Calculated properties

amorphous SiO2 with 4.1 OH per nm², etch step (*O)2SiF2 + HF(g) + NH3(g) → (*O)SiF3 + *OH + NH3(g) (HF breaking the Si-O back bond, with NH3 as the proton's relay), at a site where one Si atom starts bonded to F at 1.58, F at 1.58, O at 1.59, O at 1.61 Å, 1.45 nm² cell
functional: ωB97M-V//r2SCAN+rVV10 with a CCSD(T) cluster correction
remark: r2SCAN+rVV10 missed its lab check on barriers; a barrierless path may exist; a higher saddle may lie on the way; one patch of a glass that a learned potential made; one site of one small amorphous model; the product is barely a minimum; the reference surface relaxed to a lower form; the saddle covers only a later part of the step; the saddle covers only part of the step; the surface is metastable, as it has a lower form
reverse barrier height referenced to the adsorbed products: 0.09 eV

β-Si₃N₄ (0001) slab with 6.0 surface NH₂ and 6.0 surface NH per square nanometer, etch step (*N)2(*NH)Si(NH2) + HCl(g) + H2O(g) → (*N)2(*NH)SiCl + H2O(g) + NH3(g) (HCl replacing NH2, with H2O as the proton's relay), periodic surface cell, 1.50 nm² in area
functional: HSE06-D3(BJ)//r2SCAN+rVV10
remark: r2SCAN+rVV10 missed its lab check on barriers; a higher saddle may lie on the way; the saddle covers only a later part of the step; the saddle covers only part of the step
reverse barrier height referenced to the adsorbed products: 1.65 eV

a-HfO₂ with 6.7 F/nm², etch step *HfF4 + HCl(g) → *HfF4-Cl + H (on 1 O), where Cl is shared with Hf (HCl splitting its H-Cl bond), site with one Hf atom initially bonded to three O (1.96, 2.03, 2.03 Å) and four F (2.16, 2.18, 2.25, 2.43 Å), 1.19 nm² surface cell
functional: rev-vdW-DF2//r2SCAN+rVV10
remark: not checked against measurements; a barrierless path may exist; a higher saddle may lie on the way; one patch of a glass that a learned potential made; one site of one small amorphous model; other bonds change too; the product isn't quite the equation's; the saddle covers only a later part of the step; the saddle covers only part of the step; the saddle may be that of another motion; the surface is metastable, as it has a lower form
Ea,rev: 0.53 eV